When substitutional chlorine on the sulfur site (Cl_S) in CuSTl (P4/nmm) (1 in 8) is calculated with HSE (remark: doubtful: it includes the strain energy of another functional's geometry), the substitution energy is 0.26 eV.
We ran r²SCAN on a (1 1 0) slab of HgMgTe₂ (I-42d) (9.1 Å film) and found that its surface energy is 0.25 J/m².
We ran r²SCAN on a (100) film of ZrAu2Al2 (about 8 Å thick) and found that its density of states within about 0.2 eV of the Fermi level is 0.509 states/eV per atom.
We ran r²SCAN on MgZnS2 (Pnma) and found that its volume is 20.0 Å³ per atom.
We ran HSE06+D3(BJ) on a sheet of ZrTiSe2Te2 (P2/m) (2 layers) and found that its density of states within about 0.2 eV of the Fermi level is 0.121 states/eV per atom.
When a (1 1 0) slab of HfIr₂Mg (P4/mmm) (4.5 Å film) is calculated with PET-MAD-S 1.6 (machine-learned potential), the surface energy is 2.03 J/m².
When a (110) film of ZrAuGa (about 13 Å thick, with Tl for the outermost Ga) is calculated with DFT-LDA, the work function is 4.42 eV.
We ran GGA-PBEsol on substitutional cobalt on the ruthenium site (Co_Ru) in Al₆Ru (Cmcm) (1 in 4) and found that its substitution energy is 0.85 eV.
When a neutral Si vacancy (site 1 of 8) in GeSi4C2 (Cm) (42-atom cell) is calculated with HSE, the density of states within about 0.4 eV of the Fermi level is 0.131 states/eV per atom.
When a neutral Ru vacancy in ScRu2P2 (I4/mmm) (25-atom cell) is calculated with optB86b-vdW, the density of states within about 0.4 eV of the Fermi level is 0.436 states/eV per atom.
When Fe₆Ge₂P (P-62m) is calculated with GGA-PBEsol, the elastic constant C13 is 168.7 GPa, the elastic constant C33 is 232.8 GPa, the elastic constant C44 is 110.8 GPa, the largest spin moment on one atom is 2.263 μB, the Poisson's ratio (Hill average) is 0.325 and the longitudinal speed of sound in a polycrystal is 6.219 km/s.
We ran CHGNet 0.3.0+D3(BJ) (machine-learned potential) on a sheet of low-temperature CrI₃ (2 layers) and found that its cleavage energy is 0.28 J/m².